According to HSE06 ΔSCF on r²SCAN+rVV10 geometries, a surface Zn atom (bonded to 4 O; 1.1 Å below the adsorbate-free surface's top heavy atom) beside the adsorbed product of the step AlMe2* → AlMe* + Me* (earlier: AlMe3 monomer dissociates at its bond to Me) on bare wurtzite ZnO(10-10) (coverage 0.75 per nm²) (remark: its lab check passed, but had no case like this; its calibration, in a metal, may not carry over; the product may have lower forms) has a Zn 2p3/2 core ionization energy (relative to the vacuum level of the surface with no adsorbate, calibrated using one experimental peak) of 1026.53 eV.